With r2SCAN, we obtain for ordered Hf₀.₇₅Zr₀.₂₅O₂ (space group P-1) a volume of 11 Å³/atom.
With r2SCAN+rVV10, we obtain for HfTe₄ (space group P4/mcc) a density of 7.31 g/cm³, an energy above competing phases of 20 meV/atom, a cohesive energy of 3.92 eV/atom and a states at Fermi level of 0.20 per eV per atom.